hydroxylated α-Al₂O₃(0001) (15.3 bridging OH/nm²), Ga atom (bonded to 3 F, and to O of the surface) of intact adsorbed GaF3, 0.73 nm⁻² coverage by r²SCAN on r²SCAN+rVV10 geometries => Bader atomic charge q(Ga) in the electronic ground state 2.04 e, QTAIM charge of Ga in the presence of the core hole, including the hole's charge 2.49 e, adsorbate Bader electron gain in the core-hole state (overstates charge transfer) 0.24
aluminum phosphide AlP (F4̄3m), 90° Lomer dislocation, Burgers vector 1/2⟨110⟩, line along ⟨110⟩, glide plane (001), core structure: 5/7 ring, dipole array with cores 19 Å apart by HSE06 on r²SCAN geometries (remark: not checked against measurements; the crystal between the cell's cores is strongly sheared) => dislocation line energy (core + elastic), average of the Al and P cores 1.229 eV/Å
amorphous HfO2 with 6.7 OH per nm², reaction O-H* + Hf(MeCp)2Me(OMe) → O-Hf(MeCp)2Me* + MeOH (Hf(MeCp)2Me(OMe) = methoxo(methyl)bis(methylcyclopentadienyl)hafnium) at a full inhibitor layer of butanethiol (bound by BuSH + OH* → C4H9S* + H2O; 3.3 per nm²), 1.19 nm² cell, gas at 10 Pa by transition-state theory on optB88-vdW//r²SCAN+rVV10 (remark: not checked against measurements; a surface atom is drawn up, over an unknown barrier; an unconfirmed saddle; one patch of a glass that a learned potential made; with estimated vibrations) => log10 of the surface reaction rate constant relative to the adsorbed state, k in s⁻¹, T = 250 °C -6.8
CoCp(CO)2 adsorbed on Co/Si-terminated CoSi(100) by rev-vdW-DF2 (remark: this method missed its lab check) => adsorption energy E_ads (negative = bound) -2.22 eV, formation energy relative to Co(s), CH₄(g), H₂O(g) and H₂(g) 7.53 eV
Al-terminated C2/m CuAl(001) under a thin melt-quenched TiN layer, layer of 44 atoms per nm², mean of 2 samples, cut with its top layer 0.22 Å above the next (Al) layer, termination variant 1, 146 Å² surface cell, cell with β = 125° by r2SCAN (remark: not checked against measurements; a learned potential made the layer; the bare face reconstructs in this cell; so thin a layer can crystallize, which makes the result depend on the cell) => fraction of reflected electrons with conserved in-plane wavevector 0.36, electron interband reflection coefficient 0.59
gaseous dimethyl sulfide (Me2S), C atom (bonded to 3 H and S; one of 2 alike), isolated molecule by r²SCAN+rVV10 => bonded C–H distance 1.09 Å, bonded C–S distance 1.80 Å
Co_Mo-V_S defect pair in a free-standing 2H-MoS₂ monolayer by HSE06 (remark: such values missed their lab check) => (+/0) CTL above the VBM 0.41 eV, (+/0) CTL below the CBM 1.81 eV, defect level ε(+1/0) with respect to the vacuum level -5.96 eV, (0/-) CTL above the VBM 1.43 eV, (0/-) CTL below the CBM 0.79 eV, defect level ε(0/-1) with respect to the vacuum level -4.95 eV
Zn at the (101̄1)[12̄10] symmetric tilt grain boundary in hcp Ru, substituted for Ru, areal solute concentration 7.6 atoms/nm² by r2SCAN => min. Zn-Ru interatomic distance, d_min 2.52 Å, shortest Zn-Zn contact 2.70 Å, zinc solute charge by Bader partitioning 0.25 e, expansion normal to the boundary relative to the clean boundary -0.09 Å
one Au atom on free-standing pristine monolayer h-BN by RPBE on r²SCAN+rVV10 geometries (remark: the same calculation in r2SCAN+rVV10 missed its lab check) => binding energy at the global-minimum site with respect to the free atom, positive if bound -0.19 eV, saddle-point energy for permeation relative to the free atom 7.87 eV
bare Mo(110), trimethoxy(propyl)silane adsorbed, 1.12 nm² cell by r²SCAN+rVV10 (remark: the adsorbed molecule has a nearly broken bond) => minimum interatomic distance between Si of the adsorbed molecule and Mo of the substrate surface 2.60 Å, minimum interatomic distance between O of the adsorbed molecule and Mo of the substrate surface 2.15 Å, largest relative Si–O bond length change (elongation) in the adsorbed molecule 22 %, Bader charge of the adsorbate -0.93 e
a parallel bilayer of GaS in AbbA BccB stacking, sites lettered from the bottom, anions in capitals, doped by two symmetric gates, carriers at 300 K, atoms held fixed, steps are vacuum above minus below, each extrapolated to the plane midway between the outermost atoms by r²SCAN+rVV10 (remark: this method missed its lab check) => Δφ (3×10¹³ electrons/cm²) -4.5 mV
W (Im3̄m), substitutional Ti on the W site at the maximum of the generalized stacking fault energy (GSFE) curve for 1/2[11̄1] slip on the (110) plane by r2SCAN => QTAIM charge of Ti in the site adjacent to the fault plane 1.25 e, distance between titanium and its closest atom, for Ti on the site nearest the fault plane 2.756 Å, QTAIM charge of Ti at a site remote from the fault 1.28 e, shortest bond length of Ti in the bulk-like region away from the fault 2.753 Å, relaxation volume Ω_rel in the bulk-like region distant from the fault -0.5 Å3
aluminum nitride AlN, C–vacancy complex (CN–VN), at the global minimum of its migration energy profile by r2SCAN (remark: a rival form or path lies close; not checked against measurements) => lowest principal elastic dipole moment at charge 0 (positive sign: defect expands the lattice) 1.3 eV, second-largest principal component of the elastic dipole tensor for charge state 0 (positive if the defect expands the lattice) 4.2 eV, largest principal value of the elastic dipole tensor in charge state 0 (positive for lattice expansion) 5.8 eV
gaseous Bi(NMe2) by ωB97M(2)//PBE0-D3(BJ) (remark: a ground state's spin is unsure) => spin-state splitting EBS-singlet − E_triplet 11.6 kJ mol⁻¹
Cu (Fm3̄m), Si_Cu-B_i pair, 108-site supercell, pair separation 4.05 Å, 1 common host neighbor, B coordinated by 6 Cu by r2SCAN => closest B-Cu contact 1.93 Å
SiClI* → SiCl* + I* on the Si-terminated (101̄1) surface of hexagonal MoSi₂ by r²SCAN+rVV10//rev-vdW-DF2 (remark: the same calculation in rev-vdW-DF2 missed its lab check; the surface itself rearranges; the saddle has no imaginary mode on a rigid slab; the barrier may be too low, as DFT didn't follow the whole path) => activation barrier relative to the adsorbed reactant 0.29 eV
gaseous CF2I, name: difluoroiodomethyl radical by PBE0-D3(BJ)//ωB97X-D3(BJ) => adiabatic ionization potential 8.15 eV
reaction Rh(acac)(cod)* → Rh(CH3C(O)CHC(CH2)O)(cod)* + H* on Rh(111) precovered with 0.6 acac per nm², 1.57 nm² cell, acac: acetylacetonate, cod: 1,5-cyclooctadiene by optB88-vdW//rev-vdW-DF2 (remark: the same calculation in rev-vdW-DF2 missed its lab check on clean surfaces' barriers) => activation barrier relative to the adsorbed reactant 0.55 eV, ΔEa,app (covered − clean), with gas-phase reference states -0.01 eV
pair of neutral La and Au atoms in vacuum, pair energy minus the sum of the isolated-atom energies, lowest state found by scalar-relativistic Hartree-Fock (remark: not checked against measurements) => V(r = 1.5 Å) 38.97 eV, V(r = 1.6 Å) 25.76 eV, V(r = 1.8 Å) 11.21 eV, V(r = 2 Å) 4.695 eV, V(r = 2.2 Å) 1.391 eV, V(r = 2.4 Å) -0.279 eV
amorphous In-Ga mixed oxide with a molar In-to-Ga ratio of 3:1, In atom (bonded to 6 O; 3.21 Å from the defect) at interstitial H (charge -1; as a hydroxyl; nearest metals Ga at 2.5 Å, Ga at 2.5 Å, In at 2.5 Å, In at 2.6 Å and In at 2.7 Å) by r2SCAN (remark: not checked against measurements; a learned potential made the glass; metals trap two of the electrons, and in HSE06 such forms are almost never as stable as charge +1; without the cell's charged background, about 0.2 eV higher per unit of positive charge; with the core hole its sign may differ) => initial-state ΔBE(In 1s) vs. the In mean in the defect-free film 0.32 eV, In 1s binding energy shift in the initial-state approximation, relative to the same atom without the defect 0.24 eV
the reaction Ta(CH3)2NCl2* + H* → Ta(CH3)NCl2* + CH4* on N-terminated ε-TaN(10-11) by harmonic transition-state theory on rev-vdW-DF2 (remark: this method missed its lab check on barriers; a lower path, on which other bonds change too, may exist; a much lower path may exist) => common logarithm of the rate constant of the forward reaction in s⁻¹ per site, at 200 °C and unit coverages -6.1, common logarithm of the rate constant of the forward reaction in s⁻¹ per site, at 300 °C and unit coverages -2.7, common logarithm of the rate constant of the forward reaction in s⁻¹ per site, at 400 °C and unit coverages -0.3, common logarithm of the rate constant of the back reaction in s⁻¹ per site, at 300 °C and unit coverages -5.5
amorphous Al2O3 on amorphous InGaZn4O7, Al atom (bonded to 5 O at 1.82 to 1.97 Å; 2.6 Å from the defect's centre; 1.9 Å into the amorphous Al2O3 from the interface) at interstitial H (charge +1; 1.1 Å into the amorphous Al2O3 from the interface) in a stack by HSE06 ΔSCF (remark: atoms' shifts narrowly missed their lab check; one small model of the interface; the frozen core made Al's shifts 12% off in test molecules) => ΔEB(Al 2p) relative to the same atom in the defect-free system 0.88 eV
HfZrO4 (Pc), Co on Hf's site, net spin 4 μB at charge +1 and 5 μB at charge 0, in a metastable form at charge +1 by DD-r²SCAN (remark: the same atoms are lower as another defect; may be a broken-symmetry spin state) => configuration coordinate displacement ΔQ for the +1/0 transition 3.25 amu^½ Å, maximum atomic displacement between charge states +1 and 0 0.16 Å
zirconium silicide ZrSi₂ (Cmcm), V_ZrV_Si by PBEsol + transition-state theory with r²SCAN vibrations (remark: the same calculation in r2SCAN missed its lab check on diffusion in compounds; a lower path may exist) => log10(D_defect,c / cm² s⁻¹) at 300 °C -20.2